HSE06 on r²SCAN geometries run on amorphous InGaZnO4, In atom (bonded to 6 O; 3.72 Å from the defect) at an O vacancy holding one H (charge +1; as H on metal; the missing O was bonded to 1 In, 1 Ga and 1 Zn; nearest metals Ga at 2.0 Å, Zn at 2.0 Å, In at 2.5 Å, Zn at 3.2 Å and In at 3.4 Å) (remark: such values missed their lab check, which had only other elements; a learned potential made the glass) finished: ¹¹⁵In nuclear quadrupole coupling constant (C_Q) = 164 MHz
HSE06 on r²SCAN geometries run on a-In-Zn-O (cation ratio In:Zn = 1:1), In atom (bonded to 5 O; 3.75 Å from the defect) at an O vacancy (charge +2; the missing O was bonded to 2 In and 2 Zn; nearest metals Zn at 2.1 Å, In at 2.3 Å, In at 2.5 Å, Zn at 3.0 Å and Zn at 3.1 Å) (remark: such values missed their lab check, which had only other elements; a learned potential made the glass) finished: ¹¹⁵In nuclear quadrupole coupling constant (C_Q) = -106 MHz
HSE06 on r²SCAN geometries run on amorphous In2O3, In atom (bonded to 6 O; 3.30 Å from the defect) at an O vacancy (charge +2; the missing O was bonded to 4 In; nearest metals In at 2.5 Å, In at 2.6 Å, In at 2.6 Å, In at 2.8 Å and In at 3.3 Å) (remark: such values missed their lab check, which had only other elements; a learned potential made the glass; the sign means little, as η is near 1) finished: ¹¹⁵In nuclear quadrupole coupling constant (C_Q) = -162 MHz
r²SCAN run on amorphous phase of In-Ga-Zn-O with 10:1:1 cation stoichiometry, In atom (bonded to 6 O at 2.07 to 2.58 Å), no defects, quench #3 (remark: such values missed their lab check, which had only other elements; a learned potential made the glass) finished: ¹¹⁵In nuclear quadrupole coupling constant (C_Q) = 187 MHz, electric field gradient asymmetry parameter = 0.73
HSE06 on r²SCAN geometries run on amorphous In-Zn oxide (In:Zn = 1:3), In atom (bonded to 5 O and 1 H; to 6 O without the defect; 1.96 Å from the defect) at an O vacancy holding two H (charge 0; as two H on metals; the missing O was bonded to 1 In and 3 Zn; nearest metals Zn at 2.1 Å, Zn at 2.1 Å, Zn at 2.3 Å, In at 2.3 Å and Zn at 3.2 Å) (remark: such values missed their lab check, which had only other elements; a learned potential made the glass) finished: ¹¹⁵In nuclear quadrupole coupling constant (C_Q) = 145 MHz
LAK on r²SCAN geometries run on amorphous phase of In-Ga-Zn-O with 3:1:1 cation stoichiometry, In atom (bonded to 5 O; 2.63 Å from the defect) at interstitial H (charge +1; as a hydroxyl; nearest metals In at 2.6 Å, In at 2.7 Å, Zn at 2.9 Å, In at 2.9 Å and In at 3.1 Å) (remark: such values missed their lab check, which had only other elements; a learned potential made the glass; the sign means little, as η is near 1) finished: ¹¹⁵In nuclear quadrupole coupling constant (C_Q) = 210 MHz
LAK on r²SCAN geometries run on amorphous phase of In-Ga-Zn-O with 2:1:2 cation stoichiometry, In atom (bonded to 5 O; 2.86 Å from the defect) at interstitial H (charge -1; as a hydroxyl; nearest metals In at 2.6 Å, Zn at 2.7 Å, In at 2.7 Å, In at 2.7 Å and In at 2.8 Å) (remark: such values missed their lab check, which had only other elements; a learned potential made the glass; it may ionize in a larger cell; metals trap two of the electrons, and in HSE06 such forms are almost never as stable as charge +1; includes a lasting rearrangement of the glass) finished: ¹¹⁵In nuclear quadrupole coupling constant (C_Q) = 300 MHz
HSE06 on r²SCAN geometries run on amorphous phase of In-Ga-Zn-O with 3:1:2 cation stoichiometry, In atom (bonded to 6 O; 3.95 Å from the defect) at interstitial H (charge -1; as a hydroxyl; nearest metals In at 2.3 Å, In at 2.4 Å, In at 2.4 Å, In at 2.8 Å and In at 2.9 Å) (remark: such values missed their lab check, which had only other elements; a learned potential made the glass; it may ionize in a larger cell; metals trap two of the electrons, and in HSE06 such forms are almost never as stable as charge +1) finished: ¹¹⁵In nuclear quadrupole coupling constant (C_Q) = -242 MHz
r²SCAN run on amorphous In-Ga oxide (In:Ga = 1:1), In atom (bonded to 6 O; 2.69 Å from the defect) at interstitial H (charge -1; as a hydroxyl; nearest metals In at 2.7 Å, In at 2.7 Å, Ga at 2.9 Å, In at 3.0 Å and In at 3.0 Å) (remark: such values missed their lab check, which had only other elements; a learned potential made the glass; metals trap two of the electrons, and in HSE06 such forms are almost never as stable as charge +1) finished: ¹¹⁵In nuclear quadrupole coupling constant (C_Q) = -133 MHz, electric field gradient asymmetry parameter = 0.39
r²SCAN run on amorphous phase of In-Ga-Zn-O with 5:1:3 cation stoichiometry, In atom (neighbours O at 2.11, 2.20, 2.22, 2.25 and 2.32 Å; H at 1.89 Å; nearest metal In at 3.12 Å; 1.89 Å from the defect) at an O vacancy holding two H (charge +2; as one H on metal and a hydroxyl; the missing O was bonded to 3 In and 1 Zn; nearest metals In at 2.0 Å, In at 2.5 Å, In at 2.6 Å, Zn at 2.6 Å and In at 3.6 Å) (remark: such values missed their lab check, which had only other elements; a learned potential made the glass) finished: ¹¹⁵In nuclear quadrupole coupling constant (C_Q) = -194 MHz, electric field gradient asymmetry parameter = 0.50